Computed values

Task: estimate the harmonic transition-state theory on RPBE//rev-vdW-DF2 result for the reaction CH3CO* → CH3C* + O* on Al/Rh-terminated RhAl(110).
Answer: log10 of the forward rate constant in s⁻¹ (200 °C) -2.0, log10 of the forward rate constant in s⁻¹ (300 °C) 0.5, log10 of the forward rate constant in s⁻¹ (400 °C) 2.3 and log10 of the backward rate constant in s⁻¹ (300 °C, per site at unit coverages) 2.0

Q: What does harmonic transition-state theory on RPBE//rev-vdW-DF2 give for the decomposition of chemisorbed or physisorbed HfHCl to surface-bound HfH and Cl on Hf/N-terminated HfN(100) (remark: the program warned about an electronic state)?
A: The log10 of the forward rate constant in s⁻¹ (200 °C) is 1.0, the log10 of the forward rate constant in s⁻¹ (300 °C) is 3.1, the log10 of the forward rate constant in s⁻¹ (400 °C) is 4.5 and the log10 of the backward rate constant in s⁻¹ (300 °C, per site at unit coverages) is 9.2.

Task: estimate the harmonic transition-state theory on rev-vdW-DF2 result for the reaction MoCl* → Mo* + Cl* on Mo(110) (remark: this method missed its lab check on barriers).
Answer: log10 of the forward rate constant in s⁻¹ (200 °C) 11.7, log10 of the forward rate constant in s⁻¹ (300 °C) 11.9, log10 of the forward rate constant in s⁻¹ (400 °C) 12.0 and log10 of the backward rate constant in s⁻¹ (300 °C, per site at unit coverages) 9.4

Task: estimate the harmonic transition-state theory on r2SCAN+rVV10//rev-vdW-DF2 result for the reaction Ir(cyclo[C(CH2)CHCHCHCH])(chd)* → Ir(chd)* + cyclo[C(CH2)CHCHCHCH]* on Ir(211) (chd: 1,3-cyclohexadiene) (remark: the same calculation in rev-vdW-DF2 missed its lab check on barriers; a pose with a barely broken bond is lower; an earlier saddle may be higher).
Answer: log10 of the forward rate constant in s⁻¹ (200 °C) 11.6, log10 of the forward rate constant in s⁻¹ (300 °C) 11.9 and log10 of the forward rate constant in s⁻¹ (400 °C) 12.2

Q: What does harmonic transition-state theory on optB88-vdW//rev-vdW-DF2 give for *Al(CH$_3$)I$_2$ → *Al(CH$_3$)I + *I over Cu(111) (remark: the same calculation in rev-vdW-DF2 missed its lab check on barriers)?
A: The log10 of the forward rate constant in s⁻¹ (200 °C) is 12.0, the log10 of the forward rate constant in s⁻¹ (300 °C) is 12.1, the log10 of the forward rate constant in s⁻¹ (400 °C) is 12.2 and the log10 of the reaction probability per collision from the gas (300 °C) is 0.0.

Q: What does harmonic transition-state theory on optB88-vdW//rev-vdW-DF2 give for the step in which adsorbed CH$_3$CH(CH)NCHCNC(CH$_2$)CH$_2$ and adsorbed O react to give adsorbed CH$_3$CH(C)NCHCNC(CH$_2$)CH$_2$ and adsorbed OH on Ni(111) (remark: the same calculation in rev-vdW-DF2 missed its lab check on barriers)?
A: The log10 of the forward rate constant in s⁻¹ (200 °C, per site at unit coverages) is 0.0, the log10 of the forward rate constant in s⁻¹ (300 °C, per site at unit coverages) is 2.3, the log10 of the forward rate constant in s⁻¹ (400 °C, per site at unit coverages) is 4.0 and the log10 of the backward rate constant in s⁻¹ (300 °C, per site at unit coverages) is 2.7.

Task: estimate the harmonic transition-state theory on r2SCAN+rVV10//rev-vdW-DF2 result for *CH$_2$NH → *CHNH + *H on NiSi$_2$(111) (Si-terminated) (remark: the same calculation in rev-vdW-DF2 missed its lab check on barriers).
Answer: log10 of the forward rate constant in s⁻¹ (200 °C) 3.5, log10 of the forward rate constant in s⁻¹ (300 °C) 5.1, log10 of the forward rate constant in s⁻¹ (400 °C) 6.2, log10 of the backward rate constant in s⁻¹ (300 °C, per site at unit coverages) 7.4 and log10 of the reaction probability per collision from the gas (300 °C) -0.1

Q: What does harmonic transition-state theory on RPBE//rev-vdW-DF2 give for the reaction CHCOH* → COH* + CH* on Rh(111) (remark: no saddle, as the path falls straight to the products)?
A: The log10 of the forward rate constant in s⁻¹ (200 °C) is 7.8, the log10 of the forward rate constant in s⁻¹ (300 °C) is 8.7, the log10 of the forward rate constant in s⁻¹ (400 °C) is 9.3, the log10 of the backward rate constant in s⁻¹ (300 °C, per site at unit coverages) is 3.1 and the log10 of the reaction probability per collision from the gas (300 °C) is 0.0.

Task: estimate the harmonic transition-state theory on rev-vdW-DF2 result for Mo(NH$_2$)Br$_3$* dissociation to MoBr$_3$* + NH$_2$* on β-Mo$_2$N(001) (Mo/N termination) (remark: this method missed its lab check on barriers; a reactant or product has no intact minimum; further bonds break past the saddle).
Answer: log10 of the forward rate constant in s⁻¹ (200 °C) 1.9, log10 of the forward rate constant in s⁻¹ (300 °C) 3.9 and log10 of the forward rate constant in s⁻¹ (400 °C) 5.2

Task: estimate the harmonic transition-state theory on rev-vdW-DF2 result for the reaction Ru(C6H6)(tmm)* → Ru(CH2C(CH)CH2)(C6H6)* + H* on Ru(0001) (tmm: trimethylenemethane) (remark: this method missed its lab check on barriers).
Answer: log10 of the forward rate constant in s⁻¹ (200 °C) 7.4, log10 of the forward rate constant in s⁻¹ (300 °C) 8.3, log10 of the forward rate constant in s⁻¹ (400 °C) 8.9, log10 of the backward rate constant in s⁻¹ (300 °C, per site at unit coverages) -14.6 and log10 of the reaction probability per collision from the gas (300 °C) 0.0

Q: What does harmonic transition-state theory on rev-vdW-DF2 give for the reaction Ti(CH3CH(CH3)OH)(CH3CH(CH3)O)2N* → Ti(CH3CH(CH3)O)2N* + CH3CH(CH3)OH* on N/Ti-terminated TiN(100) (remark: this method missed its lab check on barriers)?
A: The log10 of the forward rate constant in s⁻¹ (200 °C) is 9.0, the log10 of the forward rate constant in s⁻¹ (300 °C) is 9.7, the log10 of the forward rate constant in s⁻¹ (400 °C) is 10.3 and the log10 of the backward rate constant in s⁻¹ (300 °C, per site at unit coverages) is 12.2.

Task: estimate the harmonic transition-state theory on r2SCAN+rVV10//rev-vdW-DF2 result for the dissociation of Al(CH$_3$CH(CH$_2$)CH$_3$)(CH$_3$O)* into Al(CH$_3$O)* and CH$_3$CH(CH$_2$)CH$_3$* on Al-terminated Al$_3$Ta(110) (remark: the same calculation in rev-vdW-DF2 missed its lab check on barriers; no saddle, and the path may rise further).
Answer: log10 of the forward rate constant in s⁻¹ (200 °C) 1.0, log10 of the forward rate constant in s⁻¹ (300 °C) 3.1, log10 of the forward rate constant in s⁻¹ (400 °C) 4.7 and log10 of the backward rate constant in s⁻¹ (300 °C, per site at unit coverages) 12.6

Task: estimate the harmonic transition-state theory on rev-vdW-DF2 result for *SiClN(CH$_3$)$_2$ → *SiN(CH$_3$)$_2$ + *Cl on CoSi$_2$(111) (Si-terminated) (remark: this method missed its lab check on barriers; no saddle was found on the path).
Answer: log10 of the forward rate constant in s⁻¹ (200 °C) 7.5, log10 of the forward rate constant in s⁻¹ (300 °C) 8.9, log10 of the forward rate constant in s⁻¹ (400 °C) 9.9 and log10 of the backward rate constant in s⁻¹ (300 °C, per site at unit coverages) 10.4

Task: estimate the harmonic transition-state theory on rev-vdW-DF2 result for SiHI$_2$(ads) → SiHI(ads) + I(ads) on Si-terminated PtSi(011) (axes b < a < c) (remark: this method missed its lab check on barriers; the saddle has no imaginary mode on a rigid slab).
Answer: log10 of the forward rate constant in s⁻¹ (200 °C) 10.9, log10 of the forward rate constant in s⁻¹ (300 °C) 11.2, log10 of the forward rate constant in s⁻¹ (400 °C) 11.4 and log10 of the backward rate constant in s⁻¹ (300 °C, per site at unit coverages) 7.4

Q: What does harmonic transition-state theory on optB88-vdW//rev-vdW-DF2 give for the reaction Co(Me-amd)2* → Co(CH3NC(CH3)NCH2)(Me-amd)* + H* on Al/Co-terminated CoAl(110) (Me-amd: N,N'-dimethylacetamidinate) (remark: the same calculation in rev-vdW-DF2 missed its lab check on barriers)?
A: The log10 of the forward rate constant in s⁻¹ (200 °C) is 6.9, the log10 of the forward rate constant in s⁻¹ (300 °C) is 7.9, the log10 of the forward rate constant in s⁻¹ (400 °C) is 8.6, the log10 of the backward rate constant in s⁻¹ (300 °C, per site at unit coverages) is 3.4 and the log10 of the reaction probability per collision from the gas (300 °C) is 0.0.

Task: estimate the harmonic transition-state theory on r2SCAN+rVV10//rev-vdW-DF2 result for P2(a) → 2 P(a) on MoSi$_2$(112) (tetragonal, Si termination) (remark: the same calculation in rev-vdW-DF2 missed its lab check on barriers; the surface itself rearranges).
Answer: log10 of the forward rate constant in s⁻¹ (200 °C) 8.0, log10 of the forward rate constant in s⁻¹ (300 °C) 8.8, log10 of the forward rate constant in s⁻¹ (400 °C) 9.4 and log10 of the backward rate constant in s⁻¹ (300 °C, per site at unit coverages) 6.6

Task: estimate the harmonic transition-state theory on RPBE//rev-vdW-DF2 result for *CHNH$_2$ decomposition to *NH$_2$ + *CH over the Si-terminated (021) facet of ZrSi$_2$ (lattice constants c < a < b).
Answer: log10 of the forward rate constant in s⁻¹ (200 °C) -1.1, log10 of the forward rate constant in s⁻¹ (300 °C) 1.4, log10 of the forward rate constant in s⁻¹ (400 °C) 3.2 and log10 of the backward rate constant in s⁻¹ (300 °C, per site at unit coverages) -11.9

Task: estimate the harmonic transition-state theory on r2SCAN+rVV10//rev-vdW-DF2 result for SiH$_2$Br(a) → SiH$_2$(a) + Br(a) on the Si-terminated (111) face of TiSi$_2$, Strukturbericht C54 (remark: the same calculation in rev-vdW-DF2 missed its lab check on barriers).
Answer: log10 of the forward rate constant in s⁻¹ (200 °C) 11.5, log10 of the forward rate constant in s⁻¹ (300 °C) 11.6, log10 of the forward rate constant in s⁻¹ (400 °C) 11.7 and log10 of the backward rate constant in s⁻¹ (300 °C, per site at unit coverages) 10.1

Task: estimate the harmonic transition-state theory on optB88-vdW//rev-vdW-DF2 result for the surface reaction WOF$_4$(ads) + AlH$_3$(ads) → AlH$_3$F(ads) + WOF$_3$(ads) on W(110) (remark: the same calculation in rev-vdW-DF2 missed its lab check on barriers).
Answer: log10 of the forward rate constant in s⁻¹ (200 °C, per site at unit coverages) 7.4, log10 of the forward rate constant in s⁻¹ (300 °C, per site at unit coverages) 8.2, log10 of the forward rate constant in s⁻¹ (400 °C, per site at unit coverages) 8.7 and log10 of the backward rate constant in s⁻¹ (300 °C, per site at unit coverages) -6.5

Task: estimate the harmonic transition-state theory on r2SCAN+rVV10//rev-vdW-DF2 result for Ni(CH$_3$)Cl* + H* -> NiCl* + CH$_4$* on Al/Ni-terminated NiAl (110) (remark: the same calculation in rev-vdW-DF2 missed its lab check on barriers; the saddle is only one stage's, and another may be higher; DFT didn't follow the whole path).
Answer: log10 of the forward rate constant in s⁻¹ (200 °C, per site at unit coverages) 7.5, log10 of the forward rate constant in s⁻¹ (300 °C, per site at unit coverages) 8.4, log10 of the forward rate constant in s⁻¹ (400 °C, per site at unit coverages) 9.1 and log10 of the backward rate constant in s⁻¹ (300 °C, per site at unit coverages) 7.2

Q: What does harmonic transition-state theory on rev-vdW-DF2 give for the reaction AlH(CH3)Cl* → Al(CH3)Cl* + H* on Al-terminated Al3Ti(110) (remark: this method missed its lab check on barriers)?
A: The log10 of the forward rate constant in s⁻¹ (200 °C) is 10.0, the log10 of the forward rate constant in s⁻¹ (300 °C) is 10.7, the log10 of the forward rate constant in s⁻¹ (400 °C) is 11.2, the log10 of the backward rate constant in s⁻¹ (300 °C, per site at unit coverages) is 10.3 and the log10 of the reaction probability per collision from the gas (300 °C) is 0.0.

Task: estimate the harmonic transition-state theory on r2SCAN+rVV10//rev-vdW-DF2 result for the splitting of CH$_3$OH* into CH$_3$* and OH* on the scandium/silicon-terminated (010) face of ScSi (c the shortest axis, b the longest) (remark: the same calculation in rev-vdW-DF2 missed its lab check on barriers; the program warned about an electronic state).
Answer: log10 of the forward rate constant in s⁻¹ (200 °C) 4.8, log10 of the forward rate constant in s⁻¹ (300 °C) 6.2, log10 of the forward rate constant in s⁻¹ (400 °C) 7.2 and log10 of the backward rate constant in s⁻¹ (300 °C, per site at unit coverages) -12.5

Q: What does harmonic transition-state theory on RPBE//rev-vdW-DF2 give for SiF$_3$(a) → SiF$_2$(a) + F(a) on the Si-terminated (112) face of the tetragonal polymorph of WSi$_2$ (remark: the saddle has no imaginary mode on a rigid slab)?
A: The log10 of the forward rate constant in s⁻¹ (200 °C) is 4.9, the log10 of the forward rate constant in s⁻¹ (300 °C) is 6.1, the log10 of the forward rate constant in s⁻¹ (400 °C) is 7.0 and the log10 of the backward rate constant in s⁻¹ (300 °C, per site at unit coverages) is 7.4.

Q: What does harmonic transition-state theory on RPBE//rev-vdW-DF2 give for the dissociation of adsorbed BO into adsorbed B and O on Al/Sc-terminated Al$_3$Sc(111) (remark: the saddle has no imaginary mode on a rigid slab; the surface itself rearranges)?
A: The log10 of the forward rate constant in s⁻¹ (200 °C) is 4.6, the log10 of the forward rate constant in s⁻¹ (300 °C) is 6.0 and the log10 of the forward rate constant in s⁻¹ (400 °C) is 7.0.

Q: What does harmonic transition-state theory on rev-vdW-DF2 give for the reaction MoO2I2* → MoOI2* + O* on Si-terminated Mo5Si3(110) (remark: this method missed its lab check on barriers; it probably has a faster way to split)?
A: The log10 of the forward rate constant in s⁻¹ (200 °C) is 9.0, the log10 of the forward rate constant in s⁻¹ (300 °C) is 9.6, the log10 of the forward rate constant in s⁻¹ (400 °C) is 10.0, the log10 of the backward rate constant in s⁻¹ (300 °C, per site at unit coverages) is 0.8 and the log10 of the reaction probability per collision from the gas (300 °C) is 0.0.

Task: estimate the harmonic transition-state theory on optB88-vdW//rev-vdW-DF2 result for splitting of adsorbed cyclo[CH(SiCl$_3$)CHCHCHCH] into adsorbed Cp and adsorbed SiCl$_3$ on the Si-terminated (110) facet of Mo$_3$Si (remark: the same calculation in rev-vdW-DF2 missed its lab check on barriers).
Answer: log10 of the forward rate constant in s⁻¹ (200 °C) 7.8, log10 of the forward rate constant in s⁻¹ (300 °C) 8.7, log10 of the forward rate constant in s⁻¹ (400 °C) 9.3, log10 of the backward rate constant in s⁻¹ (300 °C, per site at unit coverages) -1.8 and log10 of the reaction probability per collision from the gas (300 °C) -2.2

Task: estimate the harmonic transition-state theory on RPBE//rev-vdW-DF2 result for the elementary step SiCHCH$_2$* + * → CH$_2$CH* + Si* on θ-CuAl$_2$(001) with Al termination (remark: the surface itself rearranges).
Answer: log10 of the forward rate constant in s⁻¹ (200 °C) 7.0, log10 of the forward rate constant in s⁻¹ (300 °C) 8.2, log10 of the forward rate constant in s⁻¹ (400 °C) 9.0 and log10 of the backward rate constant in s⁻¹ (300 °C, per site at unit coverages) 0.1

Task: estimate the harmonic transition-state theory on r2SCAN+rVV10//rev-vdW-DF2 result for the reaction Co(Cp)* → Co* + (Cp)* on Co(0001) (remark: the same calculation in rev-vdW-DF2 missed its lab check on barriers; the saddle has no imaginary mode on a rigid slab).
Answer: log10 of the forward rate constant in s⁻¹ (200 °C) 7.0, log10 of the forward rate constant in s⁻¹ (300 °C) 7.9, log10 of the forward rate constant in s⁻¹ (400 °C) 8.5 and log10 of the backward rate constant in s⁻¹ (300 °C, per site at unit coverages) 8.7

Q: What does harmonic transition-state theory on rev-vdW-DF2 give for *SiBr$_2$I → *SiBr$_2$ + *I on TaSi$_2$(10$\bar{1}$2) (Si-terminated) (remark: this method missed its lab check on barriers)?
A: The log10 of the forward rate constant in s⁻¹ (200 °C) is 11.7, the log10 of the forward rate constant in s⁻¹ (300 °C) is 11.8 and the log10 of the forward rate constant in s⁻¹ (400 °C) is 11.9.

Q: What does harmonic transition-state theory on RPBE//rev-vdW-DF2 give for the reaction CH3NH2* → CH3NH* + H* on Si-terminated NbSi2(10-12) (remark: the surface itself rearranges)?
A: The log10 of the forward rate constant in s⁻¹ (200 °C) is 4.9, the log10 of the forward rate constant in s⁻¹ (300 °C) is 6.4 and the log10 of the forward rate constant in s⁻¹ (400 °C) is 7.4.

Q: What does harmonic transition-state theory on optB88-vdW//rev-vdW-DF2 give for the reaction IrCl3* + Si* → IrCl2* + SiCl* on Si-terminated IrSi(011) (axes b < a < c) (remark: the same calculation in rev-vdW-DF2 missed its lab check on barriers; a bond is so stretched that an adsorbate may be little more than its pieces; the surface itself rearranges; a lower path, on which other bonds change too, may exist; the path may not begin at the reactant's pose)?
A: The log10 of the forward rate constant in s⁻¹ (200 °C, per site at unit coverages) is 10.1, the log10 of the forward rate constant in s⁻¹ (300 °C, per site at unit coverages) is 10.5 and the log10 of the forward rate constant in s⁻¹ (400 °C, per site at unit coverages) is 10.9.

Task: estimate the harmonic transition-state theory on rev-vdW-DF2 result for the reaction HCO* → CO* + H* on Si-terminated MnP-type RhSi(011) (axes b < a < c) (remark: this method missed its lab check on barriers).
Answer: log10 of the forward rate constant in s⁻¹ (200 °C) 6.7, log10 of the forward rate constant in s⁻¹ (300 °C) 7.9, log10 of the forward rate constant in s⁻¹ (400 °C) 8.8 and log10 of the backward rate constant in s⁻¹ (300 °C, per site at unit coverages) 4.4